F_O in amorphous In-Ga-Zn-O (In:Ga:Zn = 4:2:3) by HSE06 hybrid DFT (remark: a learned potential made the glass; not checked against measurements; some of its traps are shallow in r2SCAN, and may ionise in a larger cell) => site-to-site variation (standard deviation) of the +1/-1 defect level 0.20 eV
O vacancy occupied by a single H atom in amorphous In-Ga-Zn-O (In:Ga:Zn = 3:1:1) by r2SCAN meta-GGA (remark: a learned potential made the glass; not checked against measurements; the RPA puts such levels lower in energy; leaves out sites that trap nothing; some of its traps are shallow in r2SCAN, and may ionise in a larger cell) => site-to-site variation (standard deviation) of the +1/-1 defect level 0.32 eV, spread (1σ) of the +1/-1 defect transition level over sites, once any downhill hop has occurred in each charge state 0.29 eV
H interstitial in amorphous In-Ga-Zn-O (In:Ga:Zn = 1:1:4) by HSE06 hybrid DFT (remark: a learned potential made the glass; not checked against measurements; the RPA puts such levels lower in energy) => RMS deviation of the transition level E(+1/-1) from its site average (only the hydride considered at q = -1) 0.16 eV
fluorine substituting for oxygen in amorphous InGaZnO4 with a low density of 5.53 g/cm³ by HSE06 hybrid DFT (remark: a learned potential made the glass; not checked against measurements; some of its traps are shallow in r2SCAN, and may ionise in a larger cell) => site-to-site variation (standard deviation) of the +1/-1 defect level 0.26 eV
interstitial H in amorphous In-Ga oxide (In:Ga = 1:1) by r2SCAN meta-GGA (remark: a learned potential made the glass; not checked against measurements; the RPA puts such levels lower in energy) => RMS deviation of the transition level E(+1/-1) from its site average (only the hydride considered at q = -1) 0.15 eV
oxygen vacancy in amorphous mixed In–Zn oxide, metal ratio In:Zn = 1:1 by HSE06 hybrid DFT (remark: a learned potential made the glass; not checked against measurements; the RPA puts such levels lower in energy; leaves out sites that trap nothing; some of its traps are shallow in r2SCAN, and may ionise in a larger cell) => site-to-site variation (standard deviation) of the +2/0 defect level 0.37 eV, spread (1σ) of the +2/0 defect transition level over sites, once any downhill hop has occurred in each charge state 0.31 eV, standard deviation over sites of the +2/0 transition level, both charges at one site 0.27 eV
O-vacancy defect in a-In-Ga-Zn-O of metal composition In:Ga:Zn = 2:3:1 (atomic) by HISS (remark: a learned potential made the glass; not checked against measurements; some of its traps are shallow in r2SCAN, and may ionise in a larger cell) => site-to-site variation (standard deviation) of the +2/0 defect level 0.43 eV, spread (1σ) of the +2/0 defect transition level over sites, once any downhill hop has occurred in each charge state 0.36 eV, standard deviation over sites of the +2/0 transition level, both charges at one site 0.42 eV
O interstitial in amorphous In-Ga-Zn-O (In:Ga:Zn = 2:1:2) by HISS (remark: a learned potential made the glass; not checked against measurements, and a related check on crystals missed) => site-to-site variation (standard deviation) of the 0/-2 defect level 0.28 eV, std. dev. among sites of the 0/-2 transition energy level w.r.t. the VBM 0.31 eV
N_O in amorphous In-Ga-Zn-O (In:Ga:Zn = 2:2:1) by r2SCAN meta-GGA (remark: a learned potential made the glass; not checked against measurements, and a related check on crystals missed) => site-to-site variation (standard deviation) of the +1/-1 defect level 0.19 eV, std. dev. among sites of the +1/-1 transition energy level w.r.t. the VBM 0.21 eV
O-vacancy defect in a-In-Ga-Zn-O of metal composition In:Ga:Zn = 1:4:1 (atomic) by HSE06 (relaxed in HSE06) (remark: a learned potential made the glass; not checked against measurements; the RPA puts such levels lower in energy; some of its traps are shallow in r2SCAN, and may ionise in a larger cell) => site-to-site variation (standard deviation) of the +2/0 defect level 0.36 eV, spread (1σ) of the +2/0 defect transition level over sites, once any downhill hop has occurred in each charge state 0.35 eV, standard deviation over sites of the +2/0 transition level, both charges at one site 0.36 eV
H interstitial in amorphous In-Ga-Zn-O (In:Ga:Zn = 1:2:1) by HISS (remark: a learned potential made the glass; not checked against measurements) => RMS deviation of the transition level E(+1/-1) from its site average (only the hydride considered at q = -1) 0.27 eV
interstitial hydrogen in amorphous gallium zinc oxide (Ga:Zn = 5:1) by HSE06 (relaxed in HSE06) (remark: a learned potential made the glass; not checked against measurements; the RPA puts such levels lower in energy) => RMS deviation of the transition level E(+1/-1) from its site average (only the hydride considered at q = -1) 0.20 eV
N_O in amorphous In-Ga-Zn-O (In:Ga:Zn = 1:3:2) by HSE06 hybrid DFT (remark: a learned potential made the glass; not checked against measurements, and a related check on crystals missed; a single hole may be bound too weakly) => site-to-site variation (standard deviation) of the +1/0 defect level 0.45 eV, site-to-site variation (standard deviation) of the 0/-1 defect level 0.29 eV, std. dev. among sites of the +1/0 transition energy level w.r.t. the VBM 0.44 eV, std. dev. among sites of the 0/-1 transition energy level w.r.t. the VBM 0.32 eV